PtO<sub>2</sub>/SnSe<sub>2</sub> bilayer
functional: r2SCAN+rVV10 with HSE06 band edges
electron barrier from the lower sheet into the upper: 0.404 eV

PtS<sub>2</sub>/MoTeS bilayer
functional: r2SCAN+rVV10 with HSE06 band edges
electron barrier from the lower sheet into the upper: 0.447 eV

InOBr/MoO<sub>3</sub> bilayer
functional: r2SCAN+rVV10 with HSE06 band edges
electron barrier from the lower sheet into the upper: 2.23 eV

PtSeTe/HfSeS bilayer
functional: r2SCAN+rVV10 with HSE06 band edges
remark: unreliable, as it has next to no gap
electron barrier from the lower sheet into the upper: 0.920 eV